Computed values

Within rev-vdW-DF2, Al(N(CH3)2)I adsorbed on Al-terminated D023-ZrAl3(110) is found to have a nearest surface Zr distance from adsorbate Al of 2.72 Å, a shortest bond between an Al atom of the adsorbate and an Al atom of the surface of 2.79 Å, a nearest surface Al distance from adsorbate N of 2.04 Å, an Al–N bond length in the adsorbate of 1.96 Å, a C–N bond length in the adsorbate of 1.48 Å and an Al–I bond length in the adsorbate of 2.58 Å.